crystal  functional  result
Fm-3m Al(111) on Pnma SrCaSi(001)  r²SCAN+rVV10  minimum distance across the interface d_min 2.47 Å; potential step due to the interface dipole 1.57 eV
R-3c Ti₂O₃(0001) on P-62m TaN(10-10), fit 2  r²SCAN+rVV10  minimum distance across the interface d_min 1.91 Å
I4/mcm Hf₂Ge(101) on P6₃/mmc GaSe(0001)  r²SCAN+rVV10  minimum distance across the interface d_min 2.73 Å; potential step due to the interface dipole -0.440 eV
Fm-3m NbN(100) on F-43m ErNiSb(100)  r²SCAN+rVV10  minimum distance across the interface d_min 1.84 Å; potential step due to the interface dipole -0.437 eV
Pm-3m SmRh(110) on R-3m TlBiTe₂(10-14)  r²SCAN+rVV10  minimum distance across the interface d_min 2.61 Å; potential step due to the interface dipole -0.862 eV
Fm-3m PtIn₂(110) on I-42d SiO₂(001)  r²SCAN+rVV10  minimum distance across the interface d_min 2.16 Å
C2/m TaAs₂(100) on F-43m InAs(110)  r²SCAN+rVV10  minimum distance across the interface d_min 2.42 Å; potential step due to the interface dipole 0.479 eV
R-3m Bi(01-12) on F-43m AgI(110), fit 3  r²SCAN+rVV10  minimum distance across the interface d_min 2.93 Å; potential step due to the interface dipole -0.941 eV